Computed values

amorphous InGaZnO4, O atom (bonded to 2 In and 1 Ga; 3.59 Å from the defect) at an O vacancy (charge +2; the missing O was bonded to 2 In and 2 Zn; nearest metals Zn at 2.2 Å, In at 2.3 Å, In at 2.4 Å, Zn at 2.5 Å and Zn at 3.4 Å); HSE06 on r2SCAN geometries (remark: such values missed their lab check; a learned potential made the glass); electric quadrupole coupling constant C_Q of the O-17 nucleus 4.76 MHz